Computed values

| Formula | Case | Method | Remark | Result |
|---|---|---|---|---|
| Hf0.5Zr0.5O2 in the polar orthorhombic Pca2_1 structure with Al replacing 6.25% and Ge replacing 3.12% of the cations, charge-balanced by vacancies on 1.56% of the O sites | fully relaxed, one Zr15Hf14Al2GeO63 special quasirandom structure (SQS), single-domain, x_1 along the long axis and x_3 along P, with P referenced to fluorite | r2SCAN+rVV10 | not checked against measurements; uncertain, as one strain is very soft | piezoelectric charge coefficient (d33) -2.4 pm/V; piezoelectric charge coefficient (d31) -7.4 pm/V; piezoelectric charge coefficient (d32) -2.2 pm/V; piezoelectric charge coefficient (d15) -8.3 pm/V; piezoelectric charge coefficient (d24) 12.3 pm/V |
| cation-codoped polar orthorhombic ZrO2 containing Sc (9.38% of cation sites) and V (9.38% of cation sites) | fully relaxed, one Zr26Sc3V3O64 special quasirandom structure (SQS), single-domain, x_1 along the long axis and x_3 along P, with P referenced to fluorite | GGA-PBEsol | not checked against measurements; functionals disagree widely | piezoelectric charge coefficient (d33) -2.0 pm/V; effective d33,f of a film clamped by its substrate, along c -3.13 pm/V |
| Mg-Ti co-doped wurtzite GaN with 12.5% Mg and 12.5% Ti on the cation sites | zero pressure, one Ga36Mg6Ti6N48 SQS, single-domain state | GGA-PBEsol | the same calculation in r2SCAN+rVV10 missed its lab check | piezoelectric charge coefficient (d33) 5.4 pm/V; piezoelectric charge coefficient (d31) -2.4 pm/V; piezoelectric charge coefficient (d15) -3.0 pm/V; effective d33,f of a film clamped by its substrate, along c 3.75 pm/V |
| wurtzite Zn0.67Mg0.33O with 8.33% Sr on the cation sublattice | zero pressure, one Zn28Mg16Sr4O48 SQS, single-domain state | r2SCAN+rVV10 | this method missed its lab check | piezoelectric charge coefficient (d33) 19.9 pm/V; piezoelectric charge coefficient (d31) -8.7 pm/V; piezoelectric charge coefficient (d15) -13.4 pm/V; effective d33,f of a film clamped by its substrate, along c 9.40 pm/V |